With r2SCAN+rVV10, we obtain for the reaction Ru(chd)(CO)3 → Ru(chd)(CO)2* + CO* (Ru(chd)(CO)3 = tricarbonyl(1,3-cyclohexadiene)ruthenium) at a full inhibitor layer of trimethoxy(propyl)silane (bound by Si(nPr)(OMe)3 → SiC6H15O3* + ½ H2; 1.9 per nm²) on clean Ru(0001) surface (cell footprint 1.57 nm²) (remark: the inhibitors move aside, over an unknown barrier) a shorter reacting Ru-C distance at the transition state of 1.86 angstrom and a longer active Ru-C distance in the transition state of 2.57 angstrom.